{"formula": "CdTe (F-43m) with As on 6.25% of the Te sites (9.0×10²⁰ cm⁻³)", "case": "periodic array of neutral dopants, at the undoped r2SCAN+rVV10 lattice, no spin-orbit coupling", "xc": "TASK on r²SCAN geometries", "remark": "not checked against measurements", "dopant scattering strength for holes 0.19 eV from the band edge at scattering vector 0.68 Å⁻¹, as rms matrix element times cell volume [eV Å³]": 110}
{"formula": "Cu", "sg": "#225", "case": "decohesion at a (111) layer of sulfur atoms substituting for copper, S coverage 6.03 atoms nm⁻² or 1 per 3 primitive 1×1 cells, no net cell charge, cleavage through a 2.06 Å interlayer gap", "xc": "r²SCAN+rVV10 on r²SCAN geometries", "remark": "the same calculation in r2SCAN missed its lab check", "change in relaxed ideal work of fracture per S atom (energy at the new surface minus that in the bulk, negative if embrittling) [eV]": -1.62, "change in relaxed work of separation ΔW_sep/W_sep,0 relative to the pure crystal [%]": -42.1}
{"formula": "Cl/Si(100)-(2×1) with Cl-Si-Si-Cl dimers", "case": "etch step Cl(g) → Cl (on the site's own Si), with the surface's Ge-Si parted (the first reaction of Cl• near the Si-Si back bond of (*Ge)(*Si)SiCl2; once the site has reacted with 1 Cl2; Ge in place of one of the site's Si neighbours), 1.18 nm² slab model", "xc": "HSE06-D3(BJ)//r²SCAN+rVV10", "remark": "this method missed its lab check on barriers; another bond may react more easily; includes the strain of a crowded layer; its electronic state is in doubt; semilocal DFT tends to lower or remove radicals' barriers; without the halogen atom's spin-orbit coupling", "TS energy relative to isolated reactants [eV]": -0.17}
{"formula": "Ru(CO)₄ on Ru/Si-terminated RuSi(110) (CsCl type) with 14.4 Si/nm² precoverage", "case": "lateral cell area: 0.97 nm²", "xc": "optB88-vdW//rev-vdW-DF2", "remark": "the same calculation in rev-vdW-DF2 missed its lab check on clean surfaces; an adsorbed state may be short-lived; it may split as it lands", "shift in adsorption energy vs. the clean surface (positive if weaker) [eV]": 1.06}
{"formula": "amorphous form of ZrF₄", "case": "reaction Zr* + 4 F* + 2 SiH4(g) → Zr vacancy + ZrH2F2(g) + 2 SiH3F(g) at a top Zr atom (originally bonded to 6 F), A = 1.39 nm² per surface cell", "xc": "HSE06-D3(BJ)//r²SCAN+rVV10", "remark": "r2SCAN+rVV10 missed its lab check on which materials etch; one site of one small amorphous model", "overall reaction energy per removed atom [eV]": 4.99}
{"formula": "Ru", "sg": "P63/mmc", "case": "free-standing 0.68 nm thick (11-20) film, 5 atomic layers, with 5 N atoms/nm² adsorbed in an ordered layer on the top face, 300 K, current along [1-100]", "xc": "RPBE on rescaled r²SCAN geometries", "remark": "not checked against measurements; functionals differ widely on its moments", "ballistic conductance normalised to width [G₀/nm]": 5.92, "ballistic conductance per unit cross-sectional area [×10¹⁵ S/m²]": 0.671, "bulk-normalized ballistic conductance per area": 0.485, "electrical conductivity normalized to the bulk value for the same constant relaxation time": 0.162, "majority-spin fraction of the ballistic conductance [%]": 56, "ballistic conductance relative to the clean film along the same crystal direction": 0.751}
{"formula": "α-cristobalite SiO2(101) with 4.9 single silanols per nm²", "case": "band of the O-H stretch of hydrogen-bonded OH bonded to Si (the higher in wavenumber of 2 such; one mode per cell) at the reacting site after the step O-H* + RuCpEt(CO)2 → O-Ru(C5H5)(CO)2* + C2H6, 1.6 nm² cell", "xc": "r²SCAN+rVV10", "remark": "not checked against measurements; the product may have lower forms", "absolute IR intensity A per cell (E-field perpendicular to the surface) [km/mol]": 5.6}
{"formula": "(111) surface of diamond covered with hydrogen except at the reaction site", "case": "reaction Cl* → Cl(g) (desorption of a radical) at a surface C atom, neighbouring C capped by H, 0.88 nm² simulation cell", "xc": "RPBE//r²SCAN+rVV10", "remark": "not checked against measurements", "reaction energy for desorption [eV]": 3.15}
{"formula": "wurtzite Al₀.₇₅Sc₀.₂₅N:Si with 6.25% cation-site substitution and 2.08% of cation sites vacant for charge compensation", "case": "(0001) thin film, +1% epitaxial strain, one Al₃₂Sc₁₂Si₃N₄₈ SQS supercell, lowest unconstrained path found for ferroelectric switching of 48 f.u.", "xc": "HSE06 on r²SCAN+rVV10 geometries", "remark": "not checked against measurements", "polarization switching barrier [meV per formula unit]": 61.3}
{"formula": "a-InGaO (In:Ga = 1:5)", "case": "O atom (bonded to 2 In and 1 Ga at 1.80 to 2.18 Å), sample 8, generated by quenching, no defect introduced", "xc": "r²SCAN with semicore states", "remark": "such values missed their lab check; a learned potential made the glass", "¹⁷O C_Q [MHz]": 3.80}
{"formula": "clean β-Ga₂O₃ (010) surface", "case": "ordered monolayer of the thiol C12H26S (R-SH → RS* + H*, R = dodecyl, H* on a surface anion), grafting density 4.37 molecules/nm², 3 per simulation cell", "xc": "r²SCAN+rVV10 on rev-vdW-DF2 geometries", "remark": "this kind of calculation missed its lab check; such changes were mostly too negative; includes a rearrangement of the surface", "Φ_coated − Φ_uncoated (step in E_vac at zero band bending) [eV]": -2.11}
{"formula": "GaN", "case": "In-Mn pair (In_Ga–Mn_Ga), charge +1, spin 3/2, about C1 symmetry, nucleus: Ga with 4 N at 1.93 to 2.00 Å, 3.15 Å from the atom with the most spin", "xc": "PBEsol on HSE06 geometries", "remark": "the isotropic part lacks core polarization", "⁶⁹Ga isotropic hyperfine coupling [MHz]": 23.0, "axial hyperfine coupling constant b of ⁶⁹Ga (with A∥ = a + 2b) [MHz]": 1.42}
{"formula": "wurtzite AlN", "sg": "P63mc", "case": "Si on Al's site next to Ti on Al's site, charge +1, spin 1/2, about C1 symmetry, nucleus: Al with 4 N at 1.87 to 1.95 Å, 3.17 Å from the atom with the most spin", "xc": "HSE06 hybrid DFT", "remark": "the isotropic part lacks core polarization", "principal ²⁷Al hyperfine coupling of smallest magnitude [MHz]": 10.6, "intermediate-magnitude principal component of A(²⁷Al) [MHz]": 11.5, "aluminum-27 A-tensor principal value with the largest magnitude [MHz]": 14.5}
{"formula": "ZrSi₂", "sg": "#63", "case": "freestanding [100]-oriented nanowire, 1.32 nm in diameter,, 30 atoms per unit cell, composition Zr₁₀Si₂₀", "xc": "PBEsol + non-self-consistent spin-orbit coupling on rescaled r²SCAN geometries", "remark": "partly reconstructed from the ideal cut", "g(EF), electronic density of states per atom at the Fermi level [states/(eV atom)]": 0.395}
{"formula": "Co-doped rocksalt ZnO with 16.7% of the cation sites substituted", "case": "cell and ions relaxed to zero stress, single Zn₄₀Co₈O₄₈ SQS cell", "xc": "r²SCAN+rVV10", "remark": "this method missed its lab check; a structure has almost no gap, so the k-mesh may be too coarse", "energy relative to the wurtzite phase [meV per formula unit]": 124.0}
{"formula": "3C-SiC", "case": "Re substituting for C (Re_C), +1 charge state with 2 unpaired electrons, Re displaced from the lattice site on relaxation", "xc": "r2SCAN meta-GGA", "on-site IFC of Re (softest axis) [eV/Å²]": 14.4, "Re self-force constant in the principal direction of intermediate stiffness [eV/Å²]": 35.8, "on-site force constant of Re along the stiffest direction [eV/Å²]": 35.8}
{"formula": "interstitial O near the a-Al₂O₃/a-In₃GaZn₂O₈ interface", "case": "3.6 Å into the amorphous Al2O3 from interface 1, bonded to 1 Al + 1 In + 1 O at charge +1, bonded to 3 Al at charge -2", "xc": "TASK", "remark": "one site in one model; not converged with the cell's size; its depth differs with its charge; the same calculation in HSE06 missed its lab check", "Hubbard U of the defect level, U_eff, with q = 0 as the middle charge state [eV]": 0.90}
{"formula": "ordered Hf₀.₅Zr₀.₅O₂", "sg": "#7", "case": "W-vacancy pair (W_Hf–V_O), polar orthorhombic phase, Hf and Zr in alternate (001) planes, charge -1, spin 1/2, on the O site with 1 Hf and 2 Zr at a mean 2.11 Å, about C1 symmetry, nucleus: O with 1 Hf at 2.06 Å, 1 W at 2.06 Å and 1 Zr at 2.26 Å, 2.06 Å from the atom with the most spin", "xc": "PBEsol on HSE06 geometries", "remark": "this charge is never the stable one; the ground state is unsure; the sign means little, as η is near 1", "electric quadrupole interaction constant eQV_zz/h of O-17 [MHz]": -2.83}
{"formula": "the reaction HfNBr3* + H* → HfNBr2* + HBr* on Hf/N-terminated HfN(100)", "xc": "r²SCAN+rVV10//rev-vdW-DF2", "remark": "the same calculation in rev-vdW-DF2 missed its lab check; freeing the products takes more than this barrier; a much lower path may exist; the path's real top is probably higher; only an estimate, as no saddle converged; a reactant or product has no intact minimum", "ΔE‡ from the separately adsorbed reactants [eV]": 3.13}
{"formula": "amorphous La₂Si₂O₇ with one added La atom", "case": "averaged over the lowest-energy site in each cell", "xc": "DD-PBE0 on r²SCAN geometries", "remark": "not checked against measurements; a learned potential made the glass", "transition level ε(3+/+) measured from the VBM [eV]": 5.14}
{"formula": "NH₃-mediated hydrolytic Ge–Ge scission of Ge(OH)₃-GeH₃, a cluster model for germanium, in water", "case": "3 extra explicit H2O, [etchant] = 1 M, associative pathway", "xc": "PBE0-D3(BJ)/SMD//B3LYP-D4", "remark": "this method missed its lab check; ωB97M-V's barriers for Ge and SiGe are far above those from measured etch rates", "Gibbs free energy of activation ΔG‡ at 25 °C for the greatest climb from the reactants or any previously reached minimum [kJ/mol]": 102.8, "log₁₀(k_TST/s⁻¹) per bond (25 °C, [etchant] = 1 M)": -5.2}
{"formula": "Ir(111)-(2×2) with 0.25 ML of O in fcc sites", "case": "C atom (bonded to H and 2 C, and to O of the surface) of intact adsorbed CpH, at a coverage of 0.98/nm²", "xc": "r²SCAN ΔSCF on r²SCAN+rVV10 geometries", "remark": "its lab check passed, but had no case like this; a bond of the surface opens", "C 1s binding energy (referenced to the Fermi level, calibrated to one measured line) [eV]": 285.33}
{"formula": "alpha-Al₂O₃", "case": "La-vacancy pair (La_Al–V_O), charge -1, spin 1/2, about C1 symmetry, nucleus: Al with 5 O at 1.87 to 2.06 Å, 2.96 Å from the atom with the most spin", "xc": "DD-PBE0 on HSE06 geometries", "remark": "the isotropic part lacks core polarization", "isotropic ²⁷Al HFCC [MHz]": -48.2, "²⁷Al dipolar hyperfine coupling b (A∥ = a_iso + 2b) [MHz]": 1.78}
{"formula": "rutile TiO₂", "case": "Ni substituting for Ti (Ni_Ti), charge +1, spin 1/2, about C1 symmetry, nucleus: O with 3 Ti at 1.89 to 2.05 Å, 2.78 Å from the atom with the most spin, mean of 2 alike", "xc": "HSE06 hybrid DFT", "remark": "this charge is never the stable one; the ground state is unsure", "net p-electron spin within the atom's projector augmented-wave sphere [electrons]": 0.019}
{"formula": "Ti₅Si₃", "sg": "#193", "case": "Mn₅Si₃ structure, under uniaxial tensile stress along [2-1-10]", "xc": "RPBE", "remark": "the same calculation in r2SCAN missed its lab check", "tensile σ_ideal (first true-stress peak) [GPa]": 25.3}
{"formula": "pristine (10-10) surface of wurtzite ZnO", "case": "ordered monolayer of the sulfonic acid C4H10O3S (R-SO3H → RSO3* + H*, R = butyl, H* on a surface anion), grafting density 2.98 molecules/nm², 1 per simulation cell", "xc": "optB88-vdW on rev-vdW-DF2 geometries", "remark": "this kind of calculation missed its lab check; such changes were mostly too negative", "Φ_coated − Φ_uncoated (step in E_vac at zero band bending) [eV]": 0.28}
{"formula": "Y-substituted polar orthorhombic HfO₂ with Y on 12.5% of cation sites and 3.12% of the O sites vacant to compensate it", "case": "(111) film, -2% biaxial strain, Hf₂₈Y₄O₆₂ SQS cell, homogeneous polarization switching via Pbcm with O crossing the cation planes", "xc": "r²SCAN+rVV10", "volume per cation at the transition state [Å3]": 32.80, "computed energy gap (at the transition state) [eV]": 3.77}
{"formula": "hydroxylated m-HfO₂(-111) (2.3 terminal OH and 2.3 μ-OH per nm²)", "case": "band of the symmetric Ru-C stretch of CH bonded to two C and Ru (one mode per cell) at the reacting site after the step O-H* + RuCp2 → O-Ru(C5H5)* + CpH, A_cell = 1.3 nm²", "xc": "rev-vdW-DF2", "remark": "such values missed their lab check in r2SCAN+rVV10; the product may have lower forms", "vibrational frequency in the harmonic approximation [cm-1]": 394}
{"formula": "substitutional Fe on an Ga site near the amorphous Al₂O₃/amorphous InGa₃Zn₂O₈ interface", "case": "z = 0.4 Å into a-InGa₃Zn₂O₈ (z = 0 at interface 1), bonding neighbors: 4 O", "xc": "TASK", "remark": "one site in one model; the glass itself may hold the carrier; includes a wider rearrangement of the stack; not converged with the cell's size; an unsure charge correction", "(+3/+2) charge transition level above the VBM of amorphous InGa₃Zn₂O₈ [eV]": 0.15, "(+2/+1) charge transition level above the VBM of amorphous InGa₃Zn₂O₈ [eV]": 0.35, "(+1/0) charge transition level above the VBM of amorphous InGa₃Zn₂O₈ [eV]": 0.42}
{"formula": "the aqueous conversion of [CaBr(H2O)6]⁺ (capped octahedral, singlet) to [CaBr(H2O)5]⁺ (octahedral, singlet)", "case": "balanced by liquid water", "xc": "LC-ωPBE-D3(BJ)/SMD//B3LYP-D4 with no outer waters", "remark": "not checked against measurements", "standard free energy change ΔG° at 25 °C [kJ/mol]": -5.8}
{"formula": "Pt", "sg": "#225", "case": "self-supporting film (orientation (111), thickness 0.68 nm), 3 atomic layers thick, top surface covered by an ordered hydrogen overlayer at 7.5 atoms nm⁻²", "xc": "DFT (PBEsol)", "remark": "not checked against measurements", "surface binding energy per adsorbed H atom with respect to ½ H₂ (negative if favourable, not ZPE-corrected) [eV]": -0.68}
{"formula": "amorphous In-Ga-Zn oxide (In:Ga:Zn = 2:3:1)", "case": "Ga atom (bonded to 4 O; 2.50 Å from the defect) at interstitial H (charge -1; as a hydroxyl; nearest metals Ga at 2.5 Å, In at 2.7 Å, In at 2.8 Å, In at 3.0 Å and Ga at 3.0 Å)", "xc": "HSE06 on r²SCAN geometries", "remark": "such values missed their lab check; a learned potential made the glass; it may ionize in a larger cell; metals trap two of the electrons, and in HSE06 such forms are almost never as stable as charge +1", "NQCC C_Q for Ga-71 [MHz]": -24.2}